Simulation summary

r2SCAN meta-GGA gives Pd$_3$AgO$_3$ (Pmm2) a ρ$_{calc}$ of 8.48 g cm⁻³, an E$_{compound}$ − E$_{competing}$ phases of 140 meV/atom, an atomisation energy per atom of 3.75 eV atom⁻¹ and a D(E$_F$) of 0.54 per eV per atom. r2SCAN meta-GGA predicts that cesium tetrafluoroborate (I4/mcm) has a ρ$_{calc}$ of 3.38 g cm⁻³, an E$_{compound}$ − E$_{competing}$ phases of 30 meV/atom and an atomisation energy per atom of 4.96 eV atom⁻¹. In the lab, CsBF4 (barite type, Pnma) shows a density of 3.305 g/cm³. r2SCAN+rVV10 gives K4PdAuH8 (C2/m) a ρ$_{calc}$ of 3.03 g cm⁻³, an E$_{compound}$ − E$_{competing}$ phases of 48 meV/atom, an atomisation energy per atom of 2.44 eV atom⁻¹ and a D(E$_F$) of 0.23 per eV per atom. r2SCAN meta-GGA gives Ag$_3$Rb$_3$P$_2$ (R$\bar{3}$m) a ρ$_{calc}$ of 4.64 g cm⁻³, an E$_{compound}$ − E$_{competing}$ phases of -51 meV/atom and an atomisation energy per atom of 2.60 eV atom⁻¹. r2SCAN meta-GGA gives Ba2SrNbO5(OH) (Cm) a ρ$_{calc}$ of 5.47 g cm⁻³, an E$_{compound}$ − E$_{competing}$ phases of 27 meV/atom and an atomisation energy per atom of 5.74 eV atom⁻¹. r2SCAN+rVV10 gives In5P3S2Br2 (Imm2) a ρ$_{calc}$ of 4.45 g cm⁻³, an E$_{compound}$ − E$_{competing}$ phases of 38 meV/atom and an atomisation energy per atom of 3.33 eV atom⁻¹. r2SCAN+rVV10 gives Y$_3$Sb$_5$O$_{12}$ (I$\bar{4}$3m) a ρ$_{calc}$ of 5.74 g cm⁻³, an E$_{compound}$ − E$_{competing}$ phases of -37 meV/atom and an atomisation energy per atom of 5.53 eV atom⁻¹. r2SCAN+rVV10 predicts that RhLiCs$_2$F$_6$ (Fm$\bar{3}$m) has a ρ$_{calc}$ of 5.33 g cm⁻³ and an atomisation energy per atom of 4.10 eV atom⁻¹. r2SCAN meta-GGA gives Au2PbP2 (Cmcm) a ρ$_{calc}$ of 10.41 g cm⁻³, an E$_{compound}$ − E$_{competing}$ phases of -37 meV/atom, an atomisation energy per atom of 3.47 eV atom⁻¹ and a D(E$_F$) of 0.34 per eV per atom. DFT (PBE) gives Zr$_3$CON (Imm2) a ρ$_{calc}$ of 6.98 g cm⁻³, an E$_{compound}$ − E$_{competing}$ phases of 14 meV/atom, an atomisation energy per atom of 7.56 eV atom⁻¹ and a D(E$_F$) of 0.34 per eV per atom. r2SCAN+rVV10 predicts that Bi$_2$HgBa$_2$ (Immm) has a ρ$_{calc}$ of 7.68 g cm⁻³, an E$_{compound}$ − E$_{competing}$ phases of 70 meV/atom, an atomisation energy per atom of 2.92 eV atom⁻¹ and a D(E$_F$) of 0.04 per eV per atom. r2SCAN meta-GGA predicts that SrMgSi (P4/nmm) has a ρ$_{calc}$ of 3.00 g cm⁻³, an E$_{compound}$ − E$_{competing}$ phases of -76 meV/atom, an atomisation energy per atom of 3.20 eV atom⁻¹ and a D(E$_F$) of 0.03 per eV per atom.